Compound	Functional	Shortest O-Ru distance (adsorbate O, surface Ru) [Å]	Longest C-H bond length in the adsorbate [Å]	Internal C-C bond length of the adsorbate [Å]	d(C–O) in the adsorbate [Å]
CH3C(O)O/Ru(10-15)	rev-vdW-DF2	2.05	1.10	1.50	1.28